Computed values

crystal & case & method & remark & result \\
\hline
polar orthorhombic Hf$_{0.5}$Zr$_{0.5}$O$_2$ (space group Pca2_1) with 6.25% of the cations replaced by La and 6.25% by Ta & in-plane cell vectors of the polar phase's (001) plane scaled by -2% biaxial strain, own orientation of lowest energy, one special quasi-random Hf$_{14}$Zr$_{14}$La$_2$Ta$_2$O$_{64}$ cell & GGA-PBEsol & not checked against measurements & energy above the polar Pca2_1 film -21.4 meV per formula unit \\
amorphous form of In$_2$O$_3$ & In atom (neighbours O at 2.16, 2.19, 2.21, 2.24 and 2.36 Å; H at 1.94 Å; nearest metal In at 2.96 Å; 1.94 Å from the defect) at interstitial H (charge -1; as H on metal; nearest metals In at 1.9 Å, In at 2.1 Å, In at 2.9 Å, In at 3.3 Å and In at 3.4 Å) & HSE06 on r2SCAN geometries & such values missed their lab check, which had only other elements; a learned potential made the glass; usually not the lowest form at this charge & nuclear quadrupole interaction constant C_Q(¹¹⁵In) 217 MHz; electric-field-gradient (EFG) asymmetry η 0.72 \\
α-Al$_2$O$_3$(0001) hydroxylated to 15.3 bridging OH/nm² & reaction O-AlMe(OiPr)* + N2O → O-Al(OMe)(OiPr)* + N2 (oxidant's insertion; following O-H* + AlMe2(OiPr) → O-AlMe(OiPr)* + CH4; the grafted Al is bonded to one O and one OH of the surface), 1.37 nm² surface cell & HSE06-D3(BJ)//r2SCAN+rVV10 & not checked against measurements & adsorption energy E$_{ads}$ of the reactant (negative = exothermic) -0.38 eV; E(separated products) − E(separated reactants) -3.30 eV; ΔE (separated reactants → adsorbed products, before desorption) -3.51 eV; E$_{des}$ of the gas-phase product 0.21 eV \\
4H-silicon carbide & vacancy–hydrogen complex (V$_{Si}$–H$_{i}$), hexagonal Si site, spin moment 1 μB in charge state 0 and 2 μB in charge state -1 & r²SCAN & may be a broken-symmetry spin state; the spin is unsure & mass-weighted lattice relaxation ΔQ between the 0 and -1 charge states 0.66 amu^½ Å; ΔR$_{max}$ between charge states 0 and -1 0.06 Å \\